Calculated properties

adsorbate-free W(110), surface W atom (bonded to H and 10 W, and to C of the adsorbate; level with the adsorbate-free surface's top heavy atom) beside reacted SiH(NMe2)3 (split into C6H18N3Si (on W) and H (on W)), coverage 0.88 per nm²; r²SCAN+rVV10 (remark: other products may be lower); length of the W–H bond: 1.90 Å; shortest W–W bond length: 2.71 Å; largest bonded W–W distance: 3.16 Å; W(surface)-C(adsorbate) bond distance: 2.59 Å